Computed values

At the r2SCAN-D4//ωB97X-D3(BJ) level, gaseous FeCp(NH2) (name: amido(cyclopentadienyl)iron) (remark: not checked against measurements; a structure keeps a stray imaginary mode) shows an adiabatic ionization energy of 6.89 eV.

According to r2SCAN-D4//ωB97X-D3(BJ), gaseous i-C4H10 (name: isobutane) has an adiabatic ionization energy of 9.93 eV.

According to ωB97M-V//ωB97X-D3(BJ), gaseous W(C2H4)(CO)3 (name: tricarbonyl(ethylene)tungsten) (remark: not checked against measurements) has an adiabatic ionization energy of 7.36 eV.

At the B2GP-PLYP-D3(BJ)//ωB97X-D3(BJ) level, gaseous CoH2Cl (name: chlorodihydridocobalt) (remark: not checked against measurements; a ground state's spin is unsure; a species has a lower, rearranged form) shows an adiabatic ionization energy (the cation is rearranged) of 7.14 eV and an adiabatic electron affinity of 3.01 eV.

At the B2GP-PLYP-D3(BJ)//ωB97X-D3(BJ) level, gaseous MoO2Cl(OiPr) (name: chloro(isopropoxo)dioxomolybdenum) (remark: not checked against measurements; the ion is at best metastable) shows an adiabatic ionization energy of 10.19 eV.

According to B2GP-PLYP-D3(BJ)//ωB97X-D3(BJ), gaseous Ti(vinyl)4 (name: tetravinyltitanium) (remark: not checked against measurements) has an adiabatic ionization energy (the cation is rearranged) of 5.21 eV, a vertical electron affinity of 0.39 eV, an adiabatic electron affinity of 1.03 eV and an anion vertical detachment energy of 1.38 eV.

According to ωB97M-V//ωB97X-D3(BJ), gaseous ZrClBr3 (name: tribromochlorozirconium) (remark: not checked against measurements) has an adiabatic ionization energy of 10.41 eV, a vertical electron affinity of 1.39 eV, an adiabatic electron affinity of 1.88 eV and an anion vertical detachment energy of 2.34 eV.

At the ωB97M-V//ωB97X-D3(BJ) level, gaseous MnCl3 (name: manganese trichloride) (remark: not checked against measurements) shows an adiabatic ionization energy (the cation is rearranged) of 10.28 eV, a vertical electron affinity of 4.00 eV, an adiabatic electron affinity of 4.75 eV and an anion vertical detachment energy of 5.40 eV.

At the B2GP-PLYP-D3(BJ)//ωB97X-D3(BJ) level, gaseous La(OH) (name: hydroxolanthanum) (remark: not checked against measurements) shows an adiabatic ionization energy of 5.44 eV.

At the ωB97M-V//ωB97X-D3(BJ) level, gaseous ZrEt3 (name: triethylzirconium) (remark: not checked against measurements) shows an adiabatic ionization energy (the cation is rearranged) of 4.87 eV.

According to CCSD(T)//ωB97X-D3(BJ), gaseous Ga(tBu) (name: (tert-butyl)gallium) (remark: not checked against measurements) has an adiabatic ionization energy of 6.94 eV.

At the CCSD(T)//ωB97X-D3(BJ) level, gaseous HCS (name: thioformyl radical) shows an adiabatic ionization energy of 7.57 eV.

According to r2SCAN-D4//ωB97X-D3(BJ), gaseous CBrI2 (name: bromodiiodomethyl radical) has an adiabatic ionization energy of 7.53 eV.

According to r2SCAN-D4//ωB97X-D3(BJ), gaseous NiCp2 (name: bis(cyclopentadienyl)nickel) (remark: a structure keeps a stray imaginary mode) has an adiabatic ionization energy of 6.15 eV.

At the B2GP-PLYP-D3(BJ)//ωB97X-D3(BJ) level, gaseous GaMe2(CF3) (name: dimethyl(trifluoromethyl)gallium) (remark: not checked against measurements) shows an adiabatic ionization energy of 8.97 eV, an adiabatic electron affinity of 0.58 eV and an anion vertical detachment energy of 1.53 eV.

At the r2SCAN-D4//ωB97X-D3(BJ) level, gaseous NiCl2(SMe2) (name: dichloro(dimethyl sulfide)nickel) (remark: not checked against measurements; a ground state's spin is unsure) shows an adiabatic ionization energy of 8.59 eV.

According to r2SCAN-D4//ωB97X-D3(BJ), gaseous HBr (name: hydrogen bromide) (remark: not checked against measurements) has an adiabatic ionization energy of 11.54 eV.

According to B2GP-PLYP-D3(BJ)//ωB97X-D3(BJ), gaseous FeCl3 (name: iron trichloride) (remark: not checked against measurements; a ground state's spin is unsure) has an adiabatic ionization energy of 11.21 eV.

According to ωB97M-V//ωB97X-D3(BJ), gaseous OsCp2 (name: bis(cyclopentadienyl)osmium) (remark: not checked against measurements) has an adiabatic ionization energy of 6.85 eV.

At the PBE0-D3(BJ)//ωB97X-D3(BJ) level, gaseous Mo(NMe2)3 (name: tris(dimethylamido)molybdenum) (remark: not checked against measurements; a ground state's spin is unsure) shows an adiabatic ionization energy of 5.66 eV.

At the PBE0-D3(BJ)//ωB97X-D3(BJ) level, gaseous GaCl (name: gallium monochloride) (remark: not checked against measurements) shows an adiabatic ionization energy of 9.82 eV, an adiabatic electron affinity of 0.27 eV and an anion vertical detachment energy of 0.37 eV.

According to ωB97M-V//ωB97X-D3(BJ), gaseous Ta(NH2) (name: amidotantalum) (remark: not checked against measurements; a ground state's spin is unsure) has an adiabatic ionization energy of 7.00 eV.

According to ωB97M-V//ωB97X-D3(BJ), gaseous C4H5O2 (SMILES O=C1[CH]CCO1) (remark: not checked against measurements) has an adiabatic ionization energy (the cation is rearranged) of 8.38 eV.

According to r2SCAN-D4//ωB97X-D3(BJ), gaseous MeNO2 (name: nitromethane) has an adiabatic ionization energy of 10.86 eV.

According to ωB97M-V//ωB97X-D3(BJ), gaseous ZrCl2(dmp) (name: dichloro(3-dimethylaminopropyl)zirconium) (remark: not checked against measurements) has an adiabatic ionization energy of 5.65 eV.

According to CCSD(T)//ωB97X-D3(BJ), gaseous IrFCl2 (name: dichlorofluoroiridium) (remark: not checked against measurements; a ground state's spin is unsure) has an adiabatic ionization energy of 9.82 eV.

According to ωB97M-V//ωB97X-D3(BJ), gaseous SbCl(SH) (name: chloro(sulfanyl)antimony) (remark: not checked against measurements) has an adiabatic ionization energy of 7.80 eV.

At the PBE0-D3(BJ)//ωB97X-D3(BJ) level, gaseous Al(nPr)Cl (name: chloro(propyl)aluminium) shows an adiabatic ionization energy of 6.60 eV.

According to PBE0-D3(BJ)//ωB97X-D3(BJ), gaseous GaMe2(CH2tBu) (name: dimethyl(neopentyl)gallium) (remark: not checked against measurements) has an adiabatic ionization energy of 7.86 eV.

According to ωB97M-V//ωB97X-D3(BJ), gaseous GaMe(NSi2H6) (name: (disilylamido)(methyl)gallium) (remark: not checked against measurements) has an adiabatic ionization energy of 6.22 eV.

According to ωB97M-V//ωB97X-D3(BJ), gaseous ZnCl(py) (name: chloro(pyridine)zinc) (remark: not checked against measurements) has an adiabatic ionization energy of 5.57 eV.

At the CCSD(T)//ωB97X-D3(BJ) level, gaseous GaMe2(NHMe) (name: dimethyl(methylamido)gallium) (remark: not checked against measurements) shows an adiabatic ionization energy of 8.02 eV.